Calculated properties

Zn_2 on clean TaC(100), unreacted adsorbed state by RPBE (remark: the same calculation in r2SCAN+rVV10 missed its lab check) → energy of the heaped or upright form less the flat-lying form 0.27 eV
6-atom Mg cluster on the Ag(111) surface, unreacted adsorbed state by r2SCAN+rVV10 (remark: this method missed its lab check) → energy of the heaped or upright form less the flat-lying form 0.21 eV
Pd_5 on clean GaAs(110), unreacted adsorbed state by r2SCAN+rVV10 (remark: this method missed its lab check; an atom lies within the surface; a larger cell may hold a lower, longer shape; rests on an intact structure that is metastable against reacting with the surface; the flat form isn't level) → energy of the heaped or upright form less the flat-lying form -0.06 eV
supported Bi_5 cluster on NH$_{2}$- and NH-covered β-Si$_{3}$N$_{4}$(10$\bar{1}$0) (4.5 and 4.5 per nm², respectively), unreacted adsorbed state by DFT-PBEsol (remark: the same calculation in r2SCAN+rVV10 missed its lab check) → energy of the heaped or upright form less the flat-lying form -1.16 eV
a 4-atom Sb cluster on Co(0001), unreacted with the surface by r2SCAN+rVV10 (remark: this method missed its lab check; a larger cell may hold a lower, longer shape) → energy of the heaped or upright form less the flat-lying form 2.96 eV
Zn_6 cluster on hydroxylated α-Al$_{2}$O$_{3}$(0001) with 15.3 bridging OH groups per nm², unreacted adsorbed state by rev-vdW-DF2 (remark: the same calculation in r2SCAN+rVV10 missed its lab check; the flat form isn't level) → energy of the heaped or upright form less the flat-lying form -0.10 eV
cluster of 4 tin atoms on a bare (10$\bar{1}$0)-oriented wurtzite ZnO substrate, unreacted adsorbed state by rev-vdW-DF2 (remark: the same calculation in r2SCAN+rVV10 missed its lab check) → energy of the heaped or upright form less the flat-lying form 0.79 eV
a 6-atom Al cluster on hydroxylated monoclinic HfO2(-111), with 2.3 terminal OH and 2.3 bridging OH per nm², unreacted with the surface by DFT-PBEsol (remark: the same calculation in r2SCAN+rVV10 missed its lab check; rests on an intact structure that is metastable against reacting with the surface; the flat form isn't level) → energy of the heaped or upright form less the flat-lying form -0.39 eV
a 5-atom Sn cluster on Ir(111), unreacted with the surface by r2SCAN+rVV10 (remark: this method missed its lab check) → energy of the heaped or upright form less the flat-lying form 2.03 eV
3-atom Pt cluster on the Rh(111) surface, unreacted adsorbed state by r2SCAN+rVV10 (remark: this method missed its lab check; the slab's magnetism may be an artefact) → energy of the heaped or upright form less the flat-lying form 1.72 eV
Mo_3 on clean monoclinic WO$_{3}$(001), unreacted adsorbed state by DFT-PBEsol (remark: the same calculation in r2SCAN+rVV10 missed its lab check; may include a change of the surface itself; an atom lies within the surface; rests on an intact structure that is metastable against reacting with the surface) → energy of the heaped or upright form less the flat-lying form -0.32 eV
Bi_3 supported on the 0.5 ML (2×1) phase of O chemisorbed in the threefold hollows of W(110), unreacted adsorbed state by r2SCAN+rVV10 (remark: this method missed its lab check) → energy of the heaped or upright form less the flat-lying form 1.50 eV
adsorbed Sn4 cluster on the basal plane of monolayer 1T-HfS$_{2}$, unreacted adsorbed state by DFT-PBEsol (remark: the same calculation in r2SCAN+rVV10 missed its lab check) → energy of the heaped or upright form less the flat-lying form 0.91 eV
Fe_5/TiO$_{2}$(110) (rutile, clean surface), unreacted adsorbed state by DFT-PBEsol (remark: the same calculation in r2SCAN+rVV10 missed its lab check; depends on the slab's thickness) → energy of the heaped or upright form less the flat-lying form -0.54 eV
Au_6 on single-layer MoSe$_{2}$, unreacted adsorbed state by rev-vdW-DF2 (remark: the same calculation in r2SCAN+rVV10 missed its lab check; the flat form isn't level) → energy of the heaped or upright form less the flat-lying form -0.04 eV
adsorbed Re cluster of size n = 4 on an isolated MoS$_{2}$ monolayer with a 1/16 fraction of S vacancies in its top S plane, unreacted adsorbed state by HSE06+D3(BJ)//r2SCAN+rVV10 (remark: the same calculation in r2SCAN+rVV10 missed its lab check; rests on an intact structure that is metastable against reacting with the surface; the flat form isn't level) → energy of the heaped or upright form less the flat-lying form -1.48 eV